First-principles data

We ran DFT-r2SCAN on A15 Ta3Sn and found that its ε″ (interband, 0.5 eV) is 54, its ε″ (interband, 0.75 eV) is 41, its ε″ (interband, 1 eV) is 24, its ε″ (interband, 1.25 eV) is 23, its ε″ (interband, 1.5 eV) is 28 and its ε″ (interband, 2 eV) is 27.
We ran DFT-r2SCAN on Cu6Au5Si [Immm, no. 71] and found that its ε″ (interband, 3 eV) is 7.7 and its ε″ (interband, 5 eV) is 5.7.
We ran DFT-r2SCAN on Ca2Pd2ZnAl [Ibam, no. 72] and found that its ε″ (interband, 3 eV) is 4.6 and its ε″ (interband, 5 eV) is 4.1.
When Zr2CoAl3 [R-3m] is calculated with DFT-r2SCAN, the ε″ (interband, 0.5 eV) is 63, the ε″ (interband, 0.75 eV) is 46, the ε″ (interband, 1 eV) is 41, the ε″ (interband, 1.25 eV) is 33, the ε″ (interband, 1.5 eV) is 26 and the ε″ (interband, 2 eV) is 19.
When Ba3IrCl2 [C2/m, no. 12] is calculated with r2SCAN+rVV10, the ε″ (interband, 0.5 eV) is 8.9, the ε″ (interband, 0.75 eV) is 3.0, the ε″ (interband, 1 eV) is 2.7, the ε″ (interband, 1.25 eV) is 1.4, the ε″ (interband, 1.5 eV) is 1.4 and the ε″ (interband, 2 eV) is 2.9.
When MgZrZn10 [Pmmm, no. 47] is calculated with DFT-r2SCAN, the ε″ (interband, 0.5 eV) is 46, the ε″ (interband, 0.75 eV) is 47, the ε″ (interband, 1 eV) is 40, the ε″ (interband, 1.25 eV) is 33, the ε″ (interband, 1.5 eV) is 32 and the ε″ (interband, 2 eV) is 28.
We ran DFT-r2SCAN on ScIrZn2 [I4/mmm] and found that its ε″ (interband, 0.5 eV) is 4.3, its ε″ (interband, 0.75 eV) is 2.0, its ε″ (interband, 1 eV) is 1.8, its ε″ (interband, 1.25 eV) is 3.2, its ε″ (interband, 1.5 eV) is 7.4 and its ε″ (interband, 2 eV) is 14.
We ran DFT-r2SCAN on Ca2Ni3PdP4 [P-4m2] and found that its ε″ (interband, 0.5 eV) is 48, its ε″ (interband, 0.75 eV) is 37, its ε″ (interband, 1 eV) is 38, its ε″ (interband, 1.25 eV) is 25, its ε″ (interband, 1.5 eV) is 21 and its ε″ (interband, 2 eV) is 12.
We ran DFT-r2SCAN on CoGaAl2 [Cmcm, no. 63] and found that its ε″ (interband, 0.5 eV) is 44, its ε″ (interband, 0.75 eV) is 46, its ε″ (interband, 1 eV) is 31, its ε″ (interband, 1.25 eV) is 35, its ε″ (interband, 1.5 eV) is 29 and its ε″ (interband, 2 eV) is 26.
We ran DFT-r2SCAN on Zr4Ni3Rh [Pmm2, no. 25] and found that its ε″ (interband, 3 eV) is 17 and its ε″ (interband, 5 eV) is 10.
We ran DFT-r2SCAN on CaNi2Cu4 [I4/mmm] and found that its ε″ (interband, 0.5 eV) is 76, its ε″ (interband, 0.75 eV) is 52, its ε″ (interband, 1 eV) is 42, its ε″ (interband, 1.25 eV) is 32, its ε″ (interband, 1.5 eV) is 26 and its ε″ (interband, 2 eV) is 18.
When Ru2TaSi [I4/mmm] is calculated with DFT-r2SCAN, the ε″ (interband, 0.5 eV) is 3.6, the ε″ (interband, 0.75 eV) is 3.7, the ε″ (interband, 1 eV) is 3.3, the ε″ (interband, 1.25 eV) is 4.9, the ε″ (interband, 1.5 eV) is 8.4 and the ε″ (interband, 2 eV) is 17.
When Ca3Au9In2 [Immm, no. 71] is calculated with DFT-r2SCAN, the ε″ (interband, 0.5 eV) is 90, the ε″ (interband, 0.75 eV) is 59, the ε″ (interband, 1 eV) is 49, the ε″ (interband, 1.25 eV) is 36, the ε″ (interband, 1.5 eV) is 25 and the ε″ (interband, 2 eV) is 12.
When Ti3Ni4Ga [P4/mmm] is calculated with DFT-r2SCAN, the ε″ (interband, 0.5 eV) is 82, the ε″ (interband, 0.75 eV) is 40, the ε″ (interband, 1 eV) is 27, the ε″ (interband, 1.25 eV) is 15, the ε″ (interband, 1.5 eV) is 12 and the ε″ (interband, 2 eV) is 15.
We ran DFT-r2SCAN on Na2PdIn8 [P4/mmm, no. 123] and found that its ε″ (interband, 3 eV) is 4.7 and its ε″ (interband, 5 eV) is 3.2.
When Y2Pd2In [C2/c, no. 15] is calculated with DFT-r2SCAN, the ε″ (interband, 3 eV) is 6.9 and the ε″ (interband, 5 eV) is 7.3.